First-principles data

## Ba₃Sr₃Zn₂CdGe₃ (#44)
r2SCAN results
crystallographic density Dx: 5.005 g cm⁻³
mean nearest-neighbour (NN) spacing: 3.423 Å
length of lattice vector a: 5.623 Å
lattice parameter b: 16.88 Å
lattice constant c: 7.942 Å
average nearest-neighbor distance at the 8-coordinate Ge site: 3.443 Å

## MnIr₂Ge (#225)
PBEsol results
crystallographic density Dx: 15.35 g cm⁻³
mean nearest-neighbour (NN) spacing: 2.620 Å
length of lattice vector a: 6.052 Å
average nearest-neighbor distance at the 8-coordinate Mn site: 2.620 Å

## Ag₃BiO₄ (#38)
PBEsol results
crystallographic density Dx: 8.323 g cm⁻³
mean nearest-neighbour (NN) spacing: 2.158 Å
length of lattice vector a: 4.155 Å
lattice parameter b: 7.141 Å
lattice constant c: 8.023 Å

## SrS2 (Pnma)
PBEsol results
crystallographic density Dx: 3.157 g cm⁻³
mean nearest-neighbour (NN) spacing: 2.426 Å
length of lattice vector a: 10.89 Å
lattice parameter b: 5.646 Å
lattice constant c: 5.193 Å
mean first-shell distance at the S site: 2.129 Å